Simulation summary

We ran r²SCAN-D4//ωB97X-D3(BJ) on the gas-phase dissociation AlMe2(SiCl3) → AlMe(SiCl3) + CH3 (remark: not checked against measurements) and found that its bond dissociation energy (BDE) at 0 K is 3.20 eV. When WOCl₄(AsH₃) → WOCl₃(AsH₃) + Cl (gas phase) is calculated with B2GP-PLYP-D3(BJ)//ωB97X-D3(BJ) (remark: not checked against measurements), the bond dissociation energy (BDE) at 0 K is 2.68 eV. We ran B2GP-PLYP-D3(BJ)//ωB97X-D3(BJ) on the gas-phase dissociation Cu(acac)(CNMe) → Cu(acac) + CNMe (CNMe: methyl isocyanide, acac: acetylacetonato) (remark: not checked against measurements) and found that its bond dissociation energy (BDE) at 0 K is 1.93 eV. We ran ωB97M-V//ωB97X-D3(BJ) on the gas-phase dissociation SnMeI → SnI + CH3 (remark: not checked against measurements) and found that its bond dissociation energy (BDE) at 0 K is 2.30 eV.